TaWMo [Fmm2], (100) surface, 6.4 Å film; r2SCAN meta-GGA (remark: doubtful: it includes the strain energy of another functional's geometry); surface energy: 3.8 J/m2
orthorhombic PtSi(001) surface [Pnma, no. 62], d_slab = 6.0 Å; DFT (PBE); surface energy: 1.4 J/m2
Fe2P-type Pt2Ge [P-62m], (10-10) surface, 17.6 Å film; DFT (PBEsol); surface energy: 1.6 J/m2
AgCl(10-10) surface [P6₃mc, no. 186], d_slab = 14.5 Å; DFT (PBEsol); surface energy: 0.0 J/m2
ordered WGe₀.₅Si₁.₅(110) surface [P4mm, no. 99], d_slab = 6.9 Å; DFT (PBE); surface energy: 2.1 J/m2
AlCu(11-20) surface [R-3m, no. 166], d_slab = 5.5 Å; DFT (PBEsol); surface energy: 1.3 J/m2
cubic BAs(110) surface [F-43m, no. 216], d_slab = 11.8 Å; DFT (PBE); surface energy: 1.4 J/m2
ordered Sn₀.₅Ge₀.₅O₂(010) surface [Cmmm, no. 65], d_slab = 9.8 Å; DFT (PBE) (remark: doubtful: it includes the strain energy of another functional's geometry); surface energy: 1.0 J/m2
Y₂In(11-20) surface [P6₃/mmc, no. 194], d_slab = 10.6 Å; vdW-DF-C09; surface energy: 1.3 J/m2
W(110) surface, d_slab = 6.7 Å; DFT (PBE) (remark: doubtful: it includes the strain energy of another functional's geometry); surface energy: 3.4 J/m2; vs expt.: W (bcc, Im-3m): mean surface energy 2.8 J/m²
MnCo(11-20) surface [P-6m2, no. 187], d_slab = 3.7 Å; MEAM (force field); surface energy: 1.8 J/m2
YIrCoSi₂(100) surface [I-4m2, no. 119], d_slab = 9.9 Å; DFT (PBE); surface energy: 2.1 J/m2
NaBiS₂(11-20) surface [R-3m, no. 166], d_slab = 8.0 Å; r2SCAN meta-GGA (remark: doubtful: it includes the strain energy of another functional's geometry); surface energy: 0.4 J/m2
TiPdSi₂(010) surface [P2₁/m, no. 11], d_slab = 7.1 Å; DFT (PBEsol) (remark: doubtful: it includes the strain energy of another functional's geometry); surface energy: 1.6 J/m2
CoNi(110) surface [P4/mmm, no. 123], d_slab = 5.2 Å; LDA (VWN) (remark: doubtful: it includes the strain energy of another functional's geometry); surface energy: 3.1 J/m2
Ru3Ga [P63/mmc], (0001) surface, 4.3 Å film; PET-OMAD-S (machine-learned potential); surface energy: 1.9 J/m2
SiO₂(010) surface [Cc, no. 9], d_slab = 8.7 Å; DFT-LDA (remark: doubtful: it includes the strain energy of another functional's geometry); surface energy: 2.0 J/m2; vs expt.: SiO2 (phase not stated): mean surface energy 0.287 J/m²
ordered Ta₀.₅Nb₀.₅C(11-20) surface [P-6m2, no. 187], d_slab = 5.5 Å; DFT (PBE) (remark: doubtful: it includes the strain energy of another functional's geometry); surface energy: 2.1 J/m2
LaIn3 [Pm-3m], (111) surface, 13.9 Å film; PET-OMAD-S (machine-learned potential); surface energy: 0.6 J/m2
Pt(110) surface, d_slab = 5.6 Å; MEAM (force field); surface energy: 2.2 J/m2; vs expt.: Pt (Fm-3m): mean surface energy 2.28 J/m² (solid at melting point)
ordered W₀.₅Mo₀.₅Si₂(110) surface [Cmme, no. 67], d_slab = 7.9 Å; rev-vdW-DF2 (remark: doubtful: it includes the strain energy of another functional's geometry); surface energy: 2.7 J/m2
YAlN₂(11-20) surface [R3m, no. 160], d_slab = 3.4 Å; DFT (PBEsol) (remark: doubtful: it includes the strain energy of another functional's geometry); surface energy: 1.0 J/m2
HfZr2N3 [Immm], (001) surface, 14.4 Å film; vdW-DF-cx (remark: doubtful: it includes the strain energy of another functional's geometry); surface energy: 3.1 J/m2
NiCdSn2 [P-3m1], (10-10) surface, 11.0 Å film; vdW-DF2; surface energy: 0.5 J/m2